{"compound": "O_i in a-Ga-Zn-O (Ga:Zn = 5:1)", "method": "HSE06 (relaxed in HSE06)", "remark": "a learned potential made the glass; not checked against measurements; it may sooner change its charge at most sites; a lower hop is often missed", "standard deviation over sites of the lowest single-hop barrier (charge 0, the O-O bond passes to another pair of O) [eV]": 0.22}
{"compound": "a-InGaZnO (In:Ga:Zn = 4:2:3)", "system": "O atom (neighbours In at 2.08 Å (which has 5 O), Zn at 2.17 Å (4 O), In at 2.17 Å (5 O), In at 2.23 Å (6 O); 2.51 Å from the defect) at an O vacancy (charge 0; the missing O was bonded to 1 In, 1 Ga and 2 Zn; nearest metals Ga at 1.5 Å, Zn at 1.7 Å, Zn at 2.1 Å, In at 2.4 Å and Zn at 3.4 Å)", "method": "HSE06 ΔSCF on r²SCAN geometries", "remark": "not checked against measurements; a learned potential made the glass", "O 1s binding energy relative to the average for oxygen in the defect-free film [eV]": 0.03}
{"compound": "Ge(111), with one H on each top Ge atom", "system": "etch step (*Ge)SiBr3 + Br(g) → *Ge• + SiBr4(g) (Br• breaking the last Si-Ge back bond, from the Si side), 1.25 nm² cell", "method": "rev-vdW-DF2//r²SCAN+rVV10", "remark": "r2SCAN+rVV10 missed its lab check on barriers; a barrierless path may exist; its electronic state is in doubt; semilocal DFT tends to lower or remove radicals' barriers; without the halogen atom's spin-orbit coupling", "ETS relative to the separated reactants [eV]": -0.39}
{"compound": "Pbcn HfO2 doped with La at a cation-site fraction of 6.25%, with O-site vacancy fractions of 1.56% compensating and 3.12% uncompensated", "system": "fully relaxed, single Hf30La2O61 SQS", "method": "DFT (PBEsol)", "remark": "not checked against measurements; an electronic state is unsure", "shortest edge length of the pseudo-cubic unit cell [angstrom]": 4.956, "intermediate pseudocubic lattice parameter [angstrom]": 5.204, "maximum pseudocubic lattice parameter [angstrom]": 5.673}